Calculated properties

Formula	Symmetry	System	Functional	Remark	Equilibrium activation energy of diffusion as an interstitial, from its most stable site (Ni-rich) [eV]	Equilibrium activation energy of diffusion as an interstitial, from its most stable site (Si-rich) [eV]
nickel monosilicide	Pnma	Li dissolved, rich limits from the elemental reference phases or the onset of spontaneous vacancy formation, neglecting secondary compound phases	optB86b-vdW on r2SCAN geometries	not checked against measurements	3.33	2.35